formula, case, theory, ΔE vs. the undeformed cell [meV/atom], mean in-plane stress σ_∥ (positive = tensile) [GPa]
zinc-blende BP, -1.5% (001) biaxial strain, PET-OMat-S (machine-learned potential), 6.237, -5.736
cubic CdTe, +2.4% (001) biaxial strain, Stillinger-Weber (force field), 7.333, 1.409
zinc-blende SiC, -1.2% (001) biaxial strain, revTPSS, 4.143, -5.356
cubic AlAs, -1.5% (001) biaxial strain, GFN1-xTB (tight binding), 2.472, -1.259